- fluorinated (-111) surface of monoclinic ZrO₂ with 18.0 F atoms per nm², reaction Zr(OiPr)4* → Zr vacancy + Zr(OiPr)4(g) at a top Zr atom (originally bonded to 6 F; already out on the surface, 6.4 Å from its lattice site), reconstructed surface, 1.33 nm² cell: ωB97M-V//r²SCAN+rVV10 (remark: not checked against measurements; includes a rearrangement of the surface; the surface has many rebuilt forms, and lower ones may exist; the surface is metastable, as it has a lower form) etch product desorption energy 4.33 eV
- water-induced rupture of the Ge–Ge bond in the model germanium cluster GeH₂(OH)-GeH₃ with the aid of NH₃ in aqueous medium, plus 3 explicit H2O, etchant conc. 1 M, proceeding associatively: ωB97M-V/C-PCM//B3LYP-D4 (remark: this method missed its lab check; ωB97M-V's barriers for Ge and SiGe are far above those from measured etch rates) Gibbs free energy barrier at 25 °C (largest rise from the reactants or any preceding minimum) 114.6 kJ mol⁻¹, log10(k_Eyring/s⁻¹) per bond at 25 °C with 1 mol/L etchant -7.3
- interstitial B in the subsurface of Ni/Si-terminated NiSi(010), b < a < c setting, B coverage 1.7 nm⁻², lowest-energy site 2.15–4.3 Å deep: rev-vdW-DF2 (remark: this method missed its lab check on pure metals) formation energy of absorbed B from gas-phase BH₃ with 3/2 H₂(g) as by-product (negative means exothermic) 0.72 eV, relative energy vs. surface B 1.18 eV
- monoclinic HfO2 [P21/c], Ba on Hf's site next to W on Hf's site, charge -2, spin 1, about C1 symmetry, nucleus: Hf with 7 O at 2.04 to 2.24 Å, 3.35 Å from the atom with the most spin: HSE06 (remark: hardly checked against measurements for such a metal; the isotropic part lacks core polarization) ¹⁷⁷Hf Fermi contact hyperfine interaction 8.88 MHz, dipolar ¹⁷⁷Hf hyperfine coupling constant T (A∥ = a_iso + 2T) 0.25 MHz
- amorphous In-Ga-Zn oxide (In:Ga:Zn = 1:1:2), O atom (neighbours Zn at 1.88 Å (which has 3 O), Zn at 1.93 Å (5 O), Zn at 1.94 Å (4 O); 3.32 Å from the defect) at an O vacancy (charge 0; the missing O was bonded to 2 In and 2 Zn; nearest metals Zn at 1.7 Å, In at 2.0 Å, In at 2.1 Å, Zn at 2.4 Å and In at 3.2 Å), 1 eV broadening, energy scale calibrated to ZnO's measured peak: r²SCAN with half a core hole (remark: such values missed their lab check; a learned potential made the glass) O K-edge onset energy (σ = 0.25 Mb) 531.61 eV, O K-edge XAS intensity-weighted average energy (IWAE, 528–548 eV) 538.71 eV, E_peak (O K-edge XAS, peak 1 of 3) 535.0 eV, position of the 2nd of 3 oxygen K-edge absorption peaks 537.3 eV, O K-edge photoabsorption peak location (no. 3 of 3) 542.5 eV
- one Nb atom on free-standing monolayer 1T-ZrS2 with two S vacancies, one in each face and as close as they can be: r²SCAN+rVV10 (remark: not checked against measurements; the empty opening is metastable) ΔE‡ for passage through the sheet, relative to the landing site 1.65 eV
- amorphous Ga-Zn oxide (Ga:Zn = 1:2), O atom (bonded to 2 Ga and 2 Zn; 3.40 Å from the defect) at interstitial H (charge +1; as a hydroxyl; nearest metals Ga at 2.5 Å, Zn at 2.6 Å, Zn at 2.7 Å, Ga at 2.8 Å and Zn at 3.0 Å): LAK on r²SCAN geometries (remark: such values missed their lab check; a learned potential made the glass; includes a lasting rearrangement of the glass) C_Q(¹⁷O) 3.01 MHz
- α-cristobalite SiO₂(101) at a hydroxyl coverage of 4.9 nm⁻² (one OH per silanol Si), reaction O-AlMe(OiPr)* + H2O2 → O-Al(OMe)(OiPr)* + H2O (oxidant's insertion; following O-H* + AlMe2(OiPr) → O-AlMe(OiPr)* + CH4; the grafted Al is bonded to one O and one OH of the surface), 1.63 nm² surface cell: transition-state theory on RPBE//r²SCAN+rVV10 (remark: not checked against measurements) log10(r/s⁻¹) per free site from the gas at 1 Torr and 100 °C -8.6, log10(r/s⁻¹) per free site from the gas at 1 Torr and 200 °C -6.2, log10(r/s⁻¹) per free site from the gas at 1 Torr and 300 °C -4.5, log10(r/s⁻¹) per free site from the gas at 1 Torr and 400 °C -3.4, base-10 log of the elementary-step rate constant, in s⁻¹, from the adsorbed initial state at 100 °C -1.2, base-10 log of the elementary-step rate constant, in s⁻¹, from the adsorbed initial state at 200 °C 2.1
- bare (0001)-oriented β-Si₃N₄ surface, F atom (bonded to C, and to Si of the surface) of intact adsorbed CF4, adsorbate coverage of 0.67 per nm²: HSE06 ΔSCF on r²SCAN+rVV10 geometries (remark: its lab check passed, but had no case like this; the surface is metastable, as it has a lower form; at best metastable, as a reacted form is lower) binding energy Eb of the fluorine 1s level with respect to the vacuum level of the surface without adsorbates (calibrated to one measured line) 695.08 eV
- Sn_3 cluster on monolayer WS₂, minimum-energy configuration found, non-reacted with the surface: rev-vdW-DF2 (remark: the same calculation in r2SCAN+rVV10 missed its lab check) island binding energy per atom with respect to well-separated adatoms (> 0 if bound) 1.20 eV, energy to remove one atom from the cluster as an isolated adatom 1.82 eV
- alpha-Al₂O₃ [R-3c, rhombohedral], gallium-gallium pair (GaAl–GaAl), charge 0, atom: O with 2 Al at 1.85 Å and 2 Ga at 2.05 Å, 2.0 Å from the defect: PBEsol ΔSCF on r²SCAN geometries (remark: such values missed their lab check) O 1s BE shift vs. pristine crystal -0.27 eV
- wurtzite InN [P6₃mc, hexagonal], lanthanum substitutional on indium (LaIn), neutral defects at 1e20 cm⁻³: r²SCAN + T-matrix and Boltzmann transport (remark: this method missed its lab check) ⟨τph-def⁻¹⟩ at 0.5 THz (IFC perturbation only) 0.050 ns⁻¹, ⟨τph-def⁻¹⟩ at 1 THz (IFC perturbation only) 0.84 ns⁻¹, ⟨τph-def⁻¹⟩ at 1.5 THz (IFC perturbation only) 5.4 ns⁻¹, ⟨τph-def⁻¹⟩ at 2 THz (IFC perturbation only) 37 ns⁻¹, ⟨τph-def⁻¹⟩ at 3 THz (IFC perturbation only) 30 ns⁻¹, ⟨τph-def⁻¹⟩ at 4 THz (IFC perturbation only) 11 ns⁻¹
- an extra Mo atom in densified amorphous SiO2, Fermi level at mid-gap: r²SCAN (remark: not checked against measurements; the glass is a bond-switching model) thermodynamically stable charge state 1 e
- monocation [CuF₂(H₂O)₄]⁺ in water solution, octahedral coordination, spin triplet: B3LYP-D4/C-PCM with no outer waters length of the Cu–F bond 1.872 Å, shortest copper–water bond length 2.016 Å, maximum Cu–O(water) bond length 2.044 Å
- reaction MoCp2Cl2* + BH2* → MoCp2Cl* + BH2Cl* on Mo(110): optB88-vdW//rev-vdW-DF2 (remark: the same calculation in rev-vdW-DF2 missed its lab check; further bonds break past the saddle) Ea relative to separately adsorbed reactants 1.05 eV
- In-Ga-Zn oxide (amorphous, 2:1:3 metal atomic ratio), O atom (bonded to 3 Zn; 3.04 Å from the defect) at interstitial H (charge -1; as a hydroxyl; nearest metals Zn at 2.1 Å, Zn at 2.3 Å, Zn at 2.4 Å, In at 2.5 Å and In at 2.7 Å): r²SCAN (remark: not checked against measurements; a learned potential made the glass; the structure isn't a minimum in HSE06; metals trap two of the electrons, and in HSE06 such forms are almost never as stable as charge +1; includes a lasting rearrangement of the glass; without the cell's charged background, about 0.2 eV higher per unit of positive charge; with the core hole its sign may differ) O 1s binding energy shift in the initial-state approximation, relative to the O mean in the pristine film -0.52 eV, O 1s binding energy shift without final-state effects, relative to the same atom in the absence of the defect 0.06 eV